Computed values

According to LDA, CdHg3Zn4Se8 (space group P3m1) (+0.8% equibiaxial strain in (10-10)) has a theoretical E_g of 0.00 eV.
At the r2SCANh level, Cu2TiSe2Te (space group Imm2) shows a theoretical E_g of 1.11 eV.
According to GGA-PBEsol, BaVSbO6 (space group P312) (on the lattice of BaTaSbO6) has a threshold energy for strong absorption (10 per micrometer) of 2.415 eV, a reflectance at 589 nm of 21.88 %, a refractive index at 589 nm of 2.739, an extinction coefficient κ (λ = 589 nm) of 0.208, a refractive index at 193 nm of 1.609 and an extinction coefficient κ (λ = 193 nm) of 0.782.
At the HISS level, MnFe2Cd (space group P4/mmm) shows an atomic volume of 16.3 Å^3/atom.
At the GGA-PBEsol level, Mo7Ni3 (space group C2/m) shows an atomic volume of 13.8 Å^3/atom.
According to vdW-DF3-opt1, CaMgZn2Se4 (space group P1) (remark: doubtful: it includes the strain energy of another functional's geometry) has a relative energy E_rel (reference: Amm2 ordering) of -12.16 meV/atom.
At the HISS level, HfZrSiP (space group P-6m2) shows a DOS near E_F (about ±0.2 eV) of 0.440 states/eV per atom.
According to r2SCAN+rVV10, GeWS2Se2 (space group C2/m) has a DOS near E_F (about ±0.2 eV) of 0.352 states/eV per atom.
According to GGA-PBEsol, Hg3BeTe4 (space group R3m) has an elastic constant C44 of 15.10 GPa, a Poisson's ratio ν_H in the Hill approximation of 0.342, a longitudinal sound velocity v_l (polycrystalline) of 2.973 km s⁻¹, a shear sound speed (polycrystalline) of 1.456 km s⁻¹ and an elastic Debye temperature θ_D of 154.3 K.
At the GGA-PBEsol level, Ti2FeNi9 (space group P4/mmm) shows a min. optical phonon freq. at Γ (imag. as negative) of 117.7 cm-1.
At the r²SCAN level, VRuCoAl (space group P4mm) (using the VRuCoGa cell parameters) shows a longitudinal sound velocity v_l (polycrystalline) of 6.860 km s⁻¹, a shear sound speed (polycrystalline) of 3.915 km s⁻¹ and an elastic Debye temperature θ_D of 555.4 K.
At the PET-MAD-S 1.6 (machine-learned potential) level, Mg2AgAlS4 (space group Aem2) shows a formation energy of -1.28 eV atom⁻¹.